{"compound": "In3PAsSb", "space_group": "Imm2", "system": "(100) surface, 6.5 Å film", "method": "HSE06 hybrid DFT", "E_vac − E_VBM [eV]": 5.01}
{"compound": "(010)-oriented InGaAl₂P₄ surface", "space_group": "Cm", "system": "3.9 Å slab", "method": "LAK", "E_vac − E_VBM [eV]": 6.11}
{"compound": "(110)-oriented Cs₂PdF₆ surface", "space_group": "Fm3̄m", "system": "6.3 Å slab", "method": "DFT (PBE)", "E_vac − E_VBM [eV]": 7.03}
{"compound": "SnSb₂Te₄", "space_group": "R3̄m", "system": "isolated sheet, 1-layer slab", "method": "DFT-LDA", "E_vac − E_VBM [eV]": 5.00}